Computed values

monoclinic BiNb2O7 (space group P2, No. 3) by r2SCAN+rVV10 -> energy of formation -2.38 eV per atom
orthorhombic SiTe2 (space group Ibam, No. 72) by r2SCAN -> energy of formation -0.08 eV per atom
triclinic ZnAlPO (space group P1, No. 1) by r2SCAN+rVV10 -> energy of formation -1.52 eV per atom
trigonal Sr3WCr2MnCu2 (space group P-3m1, No. 164) by r2SCAN -> energy of formation 0.05 eV per atom
orthorhombic CuMnSBr (space group Pmn21, No. 31) by r2SCAN+U+rVV10 -> energy of formation -0.72 eV per atom
rhombohedral Cd9Br16 (space group R-3, No. 148) by r2SCAN+rVV10 -> energy of formation -0.87 eV per atom
triclinic MgNiGe3As4 (space group P1, No. 1), spin-unpolarized by r2SCAN+rVV10 -> energy of formation -0.07 eV per atom
triclinic K2Nb4O11 (space group P-1, No. 2) by r2SCAN -> energy of formation -2.80 eV per atom
rhombohedral TiO(SO3) (space group R-3m, No. 166) by r2SCAN+U+rVV10 -> energy of formation -2.02 eV per atom
TaPd2Se4 (space group C2/m) by r2SCAN+rVV10 -> energy of formation -0.58 eV per atom
B1 InSb by r2SCAN+rVV10 -> energy of formation -0.06 eV per atom [experimental value: InSb (zincblende, F-43m): formation enthalpy = -29.3 kJ/mol (298 K)]
orthorhombic Ga(C2N3)(CN2) (space group Pnma, No. 62) by r2SCAN+rVV10 -> energy of formation 0.16 eV per atom
orthorhombic Sn2(PO4)Cl (space group Ama2, No. 40) by r2SCAN+rVV10 -> energy of formation -1.89 eV per atom
PdHf2O6 (space group C2/c) by r2SCAN -> energy of formation -2.61 eV per atom
orthorhombic NiAl3SiN5 (space group Pbam, No. 55), spin-unpolarized by r2SCAN -> energy of formation -1.04 eV per atom
monoclinic LiLa2Mg2Ge3 (space group C2/m, No. 12), spin-unpolarized by r2SCAN -> energy of formation -0.72 eV per atom
Ru3Ir (space group P63/mmc) by r2SCAN -> energy of formation -0.06 eV per atom
triclinic Ba3YWAs5 (space group P-1, No. 2) by HSE06 -> energy of formation -1.07 eV per atom
monoclinic CdSn2As2 (space group C2, No. 5) by r2SCAN+rVV10 -> energy of formation -0.13 eV per atom
trigonal Sc2VON2 (space group P3m1, No. 156) by r2SCAN -> energy of formation -2.28 eV per atom
tetragonal BiTeS4 (space group P4/nmm, No. 129) by r2SCAN+rVV10 -> energy of formation 0.08 eV per atom
hexagonal BaTa3Zn5 (space group P6/mmm, No. 191) by r2SCAN -> energy of formation -0.06 eV per atom
monoclinic InAlNbTe5 (space group P2, No. 3) by r2SCAN+rVV10 -> energy of formation -0.47 eV per atom
La2ZnRhSe6 (space group P-1), no spin by r2SCAN+rVV10 -> energy of formation -1.43 eV per atom